When rhombohedral Mg₃Hg₂Te₅ in R3m (pressure: 2 GPa) is calculated with PET-MAD-S 1.6 (machine-learned potential), the average volume per atom is 32.8 Å3/atom.